First-principles data

Cl at the Σ9 (114)[1-10] symmetric tilt grain boundary in fcc Ir, one solute atom per 1.25 nm² by DFT-r2SCAN (remark: not checked against measurements; the parted cell's thin grains changed as it relaxed) → FS segregation energy with the solute in its most stable site on either fracture surface, substitutional site in bulk Ir as zero (negative = bound) -6.85 eV